First-principles data

According to DFT-PBEsol, Y4N2BrCl5 (Cm, no. 8) has a hole conductivity effective mass (directional harmonic mean) of 2.362 m0, a modulus of rigidity (Hill average) of 18.19 GPa, a Young's modulus (Voigt–Reuss–Hill average) of 44.20 GPa, an ω_max(Γ) of the simulation cell of 599.9 cm^-1, an enthalpy of mixing ΔH_mix from the C2/m end members Y2NCl3 and Y2NBr3 of -2.115 meV per atom and a ν_VRH of 0.215.

At the DFT-PBEsol level, BaSr2O3 (Cmcm, no. 63) (remark: doubtful) shows a hole conductivity effective mass (directional harmonic mean) of 0.791 m0.

At the DFT-r2SCAN level, BeMg3Te4 (I-42m, no. 121) shows a hole conductivity effective mass (directional harmonic mean) of 0.422 m0.

At the DFT-r2SCAN level, Na2TaBiO6 (R3, no. 146) shows a hole conductivity effective mass (directional harmonic mean) of 3.697 m0.

According to DFT (LDA), SrCdAsI (R-3m, no. 166) has a hole conductivity effective mass (directional harmonic mean) of 0.254 m0.

At the LDA (VWN) level, half-Heusler HfPtGe (F-43m, no. 216) shows a hole conductivity effective mass (directional harmonic mean) of 0.308 m0.

According to DFT-PBEsol, PbSnZn2Te4 (I-4, no. 82) has a hole conductivity effective mass (directional harmonic mean) of 0.633 m0.

According to BEEF-vdW, Pb2Zn2STe2Se (Pm, no. 6) (remark: doubtful) has a hole conductivity effective mass (directional harmonic mean) of 0.961 m0.

At the DFT-PBEsol level, KN3 (P4/mmm, no. 123) shows a hole conductivity effective mass (directional harmonic mean) of 1.947 m0, a c11 of 40.23 GPa, a c12 of 5.58 GPa, a c13 of 10.93 GPa and a c33 of 93.84 GPa.

At the DFT-r2SCAN level, NaLi7O4 (Imm2, no. 44) shows a hole conductivity effective mass (directional harmonic mean) of 1.784 m0 and an ω_max(Γ) of the simulation cell of 680.0 cm^-1.

According to DFT-r2SCAN, RbCdP (P4/nmm, no. 129) has a hole conductivity effective mass (directional harmonic mean) of 0.527 m0.

At the r2SCAN+D3(BJ) level, GaSBr (C2/m, no. 12) shows a hole conductivity effective mass (directional harmonic mean) of 0.888 m0.

At the DFT-r2SCAN level, Li2MgBrCl3 (Amm2) (remark: doubtful) shows a hole conductivity effective mass (directional harmonic mean) of 0.957 m0.

According to DFT-r2SCAN, K2SnHfTeSe3 (Pm, no. 6) has a hole conductivity effective mass (directional harmonic mean) of 0.318 m0, an ω_max(Γ) of the simulation cell of 184.1 cm^-1 and an enthalpy of mixing ΔH_mix from the P2/m end members K2SnHfSe4 and K2SnHfTe4 of 10.01 meV per atom.

At the DFT (LDA) level, Hf2ZrS4Se2 (P3m1, no. 156) (remark: doubtful: the gap is so narrow that the bands may be inverted) shows a hole conductivity effective mass (directional harmonic mean) of 0.270 m0.

At the DFT-r2SCAN level, Ba3Sr3SSe3Te2 (Cm, no. 8) shows a hole conductivity effective mass (directional harmonic mean) of 0.514 m0, an ω_max(Γ) of the simulation cell of 186.8 cm^-1 and an enthalpy of mixing ΔH_mix from the C2/m end members Ba6SSe3Te2 and Sr6SSe3Te2 of 5.913 meV per atom.

According to DFT-PBEsol, Rb2TaNbO6 (Amm2, no. 38) (remark: doubtful) has a hole conductivity effective mass (directional harmonic mean) of 1.463 m0.

According to r2SCAN+D3(BJ), CaZn2TeO6 (R3, no. 146) has a hole conductivity effective mass (directional harmonic mean) of 3.436 m0.

At the DFT-r2SCAN level, Ga7AlSb8 (R3m, no. 160) shows a hole conductivity effective mass (directional harmonic mean) of 0.072 m0.

At the DFT-r2SCAN level, Rb3Na3As2 (R-3m, no. 166) (remark: doubtful) shows a hole conductivity effective mass (directional harmonic mean) of 1.851 m0.

At the DFT-PBEsol level, CdPb4S5 (Immm, no. 71) shows a hole conductivity effective mass (directional harmonic mean) of 0.361 m0, a modulus of rigidity (Hill average) of 27.64 GPa, a Young's modulus (Voigt–Reuss–Hill average) of 72.22 GPa, a ν_VRH of 0.306 and a polycrystalline longitudinal sound velocity of 3.643 km s⁻¹.

According to r2SCAN-L, Ag2ScGaSSe3 (P1, no. 1) (remark: doubtful) has a hole conductivity effective mass (directional harmonic mean) of 1.144 m0.

According to WC, RaAuTeF (P4/nmm) has a hole conductivity effective mass (directional harmonic mean) of 0.264 m0.

At the DFT-PBEsol level, Cs3Bi3Se5S (Cm, no. 8) (remark: doubtful) shows a hole conductivity effective mass (directional harmonic mean) of 1.260 m0.